DFT results

Formula & Functional & Remark & Result \\
\hline
monoclinic Y2SiO5(20-1)/trigonal Tm2O2S(0001) & r²SCAN+rVV10 with HSE06 band edges & 4f levels left out & ΔEv (Y2SiO5 relative to Tm2O2S) -1.94 eV; ΔEc (Y2SiO5 relative to Tm2O2S) 0.484 eV \\
trigonal Cs2PtC2(10-10)/cubic CeO2(110) & r²SCAN+rVV10 with HSE06 band edges & - & ΔEv (Cs2PtC2 relative to CeO2) 2.66 eV; ΔEc (Cs2PtC2 relative to CeO2) 0.700 eV \\
hexagonal Pm(0001)/orthorhombic TiSi(001) junction, fit 2 & r²SCAN+rVV10 & - & work of interfacial separation 2.74 J m⁻²; shortest interfacial contact distance 2.85 Å; contact potential difference Φ(Pm) − Φ(TiSi) -0.550 eV \\
ZnO–CdZnO (18.75% Cd) heterointerface, pseudomorphic on Cd0.1875Zn0.8125O(10−10) & HSE06 + SOC & this method failed a lab check: barrier for holes & ΔEv (ZnO relative to Cd0.1875Zn0.8125O) -0.0393 eV \\